* a-SiO₂ terminated by OH at an areal density of 4.1 nm⁻², band of the Si-O stretch of OH bonded to Si (mixed with the Si-O stretch of O bonded to Ru and Si; the highest in wavenumber of 3 such; one mode per cell) at the reacting site after the step O-H* + O-Ru(C5H5)* → (O)2Ru* + CpH (earlier: RuCp2 binds at O-H and loses Cp as CpH), cell area 1.5 nm²: PBEsol (remark: one small patch, and a learned potential made the glass; the product may have lower forms) mean bond length ⟨r⟩ of the stretching bonds 1.610 angstrom